At the DFT-r2SCAN level, a pair made of substitutional C and substitutional In in silicon (charge -1, C3v symmetry, local vibrational mode: the 2nd highest of 2) shows a fractional contribution of the defect's carbon atom to the kinetic energy of the mode of 0.66, a squared amplitude of the normalized mass-weighted eigenvector on a Si atom 1.95 Å from the defect C, largest of 3 such values of 0.06, a fraction of the mode's kinetic energy on a Si atom 1.95 Å from the defect's C atom (2nd largest fraction among 3 such atoms) of 0.06, a squared amplitude of the normalised mass-weighted eigenvector on a Si atom 1.95 Å from the defect C, 3rd largest of 3 such values of 0.06 and an angle between ⟨111⟩ and the displacement of the defect C atom of 1 deg.
According to DFT-r2SCAN, a pair made of a Cl dopant on a C site and H in an interstitial position in 4H-silicon carbide (P6$_3$mc) (4H polytype, charge -1, C1 but nearly Cs symmetry, local vibrational mode: the 2nd highest of 3) has a fractional contribution of the defect's hydrogen atom to the kinetic energy of the mode of 0.94 and a tilt of the defect H atom's oscillation direction away from the c-axis of 90 deg.
According to DFT-r2SCAN, Sn on Hf's site next to interstitial O in monoclinic HfO2 (P21/c) (charge 0, at a 3-fold site of O, C1 symmetry, local vibrational mode: the only one, mainly a stretch of O-O) has a fractional contribution of the defect's oxygen atom to the kinetic energy of the mode of 0.50 and a fraction of the mode's kinetic energy on one O atom 1.48 Å from the defect O atom of 0.49.
At the DFT-r2SCAN level, a pair made of a Si-site vacancy and H in an interstitial position in quartz (silica) (P3$_2$21) (charge -3, C1 symmetry, local vibrational mode: the highest of 3, mainly a stretch of O-H) (remark: may depend on the cell's size and k-points) shows a fractional contribution of the defect's hydrogen atom to the kinetic energy of the mode of 0.91, a mode kinetic energy fraction on O at 1.05 Å from the defect's H of 0.08 and a tilt of the defect H atom's oscillation direction away from the c-axis of 87 deg.